Computed values

C12H8Br2S in Pc
functional: r²SCAN+rVV10
average volume of carbon atoms by Bader partitioning: 10.9 Å^3
average volume of hydrogen atoms by Bader partitioning: 6.5 Å^3
average volume of sulfur atoms by Bader partitioning: 23.9 Å^3
average volume of bromine atoms by Bader partitioning: 34.8 Å^3

C$_{16}$H$_{13}$BrN$_{2}$O$_{5}$Pd in P-1
functional: r²SCAN+rVV10
average volume of nitrogen atoms by Bader partitioning: 11.9 Å^3
average volume of hydrogen atoms by Bader partitioning: 6.5 Å^3
average volume of palladium atoms by Bader partitioning: 19.4 Å^3
average volume of carbon atoms by Bader partitioning: 8.9 Å^3
average volume of oxygen atoms by Bader partitioning: 14.8 Å^3
average volume of bromine atoms by Bader partitioning: 39.1 Å^3

Sc$_{4}$NiPt$_{3}$ in Pmmm
functional: DFT-r2SCAN
average volume of scandium atoms by Bader partitioning: 10.3 Å^3
average volume of nickel atoms by Bader partitioning: 20.1 Å^3
average volume of platinum atoms by Bader partitioning: 25.6 Å^3

Ti$_{3}$Ir in Fm-3m
functional: DFT-r2SCAN
average volume of titanium atoms by Bader partitioning: 11.1 Å^3
average volume of iridium atoms by Bader partitioning: 29.1 Å^3

Na$_{2}$FeO$_{4}$ (sodium ferrate) in Cmcm
functional: r²SCAN+U
average volume of sodium atoms by Bader partitioning: 8.6 Å^3
average volume of iron atoms by Bader partitioning: 7.6 Å^3
average volume of oxygen atoms by Bader partitioning: 17.2 Å^3

CsK$_{2}$PbCl$_{5}$ in Immm
functional: r²SCAN+rVV10
average volume of cesium atoms by Bader partitioning: 42.9 Å^3
average volume of potassium atoms by Bader partitioning: 22.4 Å^3
average volume of lead atoms by Bader partitioning: 22.3 Å^3
average volume of chlorine atoms by Bader partitioning: 37.2 Å^3

HgCd2O3 in Imm2
functional: DFT-r2SCAN
average volume of mercury atoms by Bader partitioning: 22.1 Å^3
average volume of cadmium atoms by Bader partitioning: 17.6 Å^3
average volume of oxygen atoms by Bader partitioning: 14.5 Å^3

Sc$_{3}$P$_{2}$S in P-3m1
functional: DFT-r2SCAN
average volume of scandium atoms by Bader partitioning: 10.6 Å^3
average volume of phosphorus atoms by Bader partitioning: 26.7 Å^3
average volume of sulfur atoms by Bader partitioning: 25.8 Å^3

Ni3ZnB2 in C2/m
functional: DFT-r2SCAN
average volume of nickel atoms by Bader partitioning: 9.9 Å^3
average volume of zinc atoms by Bader partitioning: 11.7 Å^3
average volume of boron atoms by Bader partitioning: 6.8 Å^3

ZrSb in Cmcm
functional: DFT-r2SCAN
average volume of zirconium atoms by Bader partitioning: 17.3 Å^3
average volume of antimony atoms by Bader partitioning: 30.2 Å^3

Ba(ClO3)2 in Fdd2
functional: DFT-r2SCAN
average volume of barium atoms by Bader partitioning: 24.2 Å^3
average volume of chlorine atoms by Bader partitioning: 13.0 Å^3
average volume of oxygen atoms by Bader partitioning: 16.7 Å^3

ordered Zn$_{2}$Ga$_{0.5}$Al$_{0.5}$ in F-43m
functional: DFT-r2SCAN
average volume of zinc atoms by Bader partitioning: 14.8 Å^3
average volume of gallium atoms by Bader partitioning: 18.4 Å^3
average volume of aluminum atoms by Bader partitioning: 16.2 Å^3

cubic double perovskite Sr$_{2}$CrTaO$_{6}$
functional: r²SCAN+U
average volume of strontium atoms by Bader partitioning: 15.8 Å^3
average volume of chromium atoms by Bader partitioning: 7.4 Å^3
average volume of tantalum atoms by Bader partitioning: 8.7 Å^3
average volume of oxygen atoms by Bader partitioning: 12.6 Å^3

Y$_{11}$Rh$_{4}$Zn$_{9}$ in Cmmm
functional: DFT-r2SCAN
average volume of yttrium atoms by Bader partitioning: 16.7 Å^3
average volume of rhodium atoms by Bader partitioning: 25.6 Å^3
average volume of zinc atoms by Bader partitioning: 25.4 Å^3

ZrNi$_{15}$Si$_{4}$ in P4/mmm
functional: DFT-r2SCAN
average volume of zirconium atoms by Bader partitioning: 11.6 Å^3
average volume of nickel atoms by Bader partitioning: 10.8 Å^3
average volume of silicon atoms by Bader partitioning: 10.9 Å^3

MoFe$_{14}$Si in Cmmm
functional: DFT-r2SCAN
average volume of molybdenum atoms by Bader partitioning: 14.1 Å^3
average volume of iron atoms by Bader partitioning: 11.5 Å^3
average volume of silicon atoms by Bader partitioning: 14.0 Å^3

LaMgAg$_{2}$Al in I-4m2
functional: DFT-r2SCAN
average volume of lanthanum atoms by Bader partitioning: 24.7 Å^3
average volume of magnesium atoms by Bader partitioning: 7.3 Å^3
average volume of silver atoms by Bader partitioning: 31.5 Å^3
average volume of aluminum atoms by Bader partitioning: 18.4 Å^3

Sr$_{3}$Mg$_{2}$Cu$_{2}$P$_{4}$ in P-3m1
functional: DFT-r2SCAN
average volume of strontium atoms by Bader partitioning: 18.6 Å^3
average volume of magnesium atoms by Bader partitioning: 6.4 Å^3
average volume of copper atoms by Bader partitioning: 17.3 Å^3
average volume of phosphorus atoms by Bader partitioning: 34.0 Å^3

BaAgBi$_{2}$ in P4/nmm
functional: r²SCAN+rVV10
average volume of barium atoms by Bader partitioning: 28.1 Å^3
average volume of silver atoms by Bader partitioning: 22.4 Å^3
average volume of bismuth atoms by Bader partitioning: 38.8 Å^3

Pd4Sn3Si in Pm
functional: DFT-r2SCAN
average volume of palladium atoms by Bader partitioning: 18.7 Å^3
average volume of tin atoms by Bader partitioning: 19.3 Å^3
average volume of silicon atoms by Bader partitioning: 14.3 Å^3

TiZn$_{2}$In in P4/mmm
functional: DFT-r2SCAN
average volume of titanium atoms by Bader partitioning: 11.9 Å^3
average volume of zinc atoms by Bader partitioning: 16.6 Å^3
average volume of indium atoms by Bader partitioning: 20.8 Å^3

ScInSnF$_{6}$ in P3m1
functional: r²SCAN+rVV10
average volume of scandium atoms by Bader partitioning: 8.3 Å^3
average volume of indium atoms by Bader partitioning: 26.6 Å^3
average volume of tin atoms by Bader partitioning: 23.0 Å^3
average volume of fluorine atoms by Bader partitioning: 15.2 Å^3

C$_{6}$H$_{4}$I$_{2}$N$_{2}$O$_{2}$ in P2$_{1}$/c
functional: r²SCAN+rVV10
average volume of carbon atoms by Bader partitioning: 10.0 Å^3
average volume of hydrogen atoms by Bader partitioning: 5.0 Å^3
average volume of oxygen atoms by Bader partitioning: 16.1 Å^3
average volume of nitrogen atoms by Bader partitioning: 10.6 Å^3
average volume of iodine atoms by Bader partitioning: 44.9 Å^3

LaNb(PO4)2(SO4) in Cc
functional: DFT-r2SCAN
average volume of lanthanum atoms by Bader partitioning: 20.2 Å^3
average volume of niobium atoms by Bader partitioning: 9.2 Å^3
average volume of phosphorus atoms by Bader partitioning: 2.8 Å^3
average volume of sulfur atoms by Bader partitioning: 3.4 Å^3
average volume of oxygen atoms by Bader partitioning: 16.9 Å^3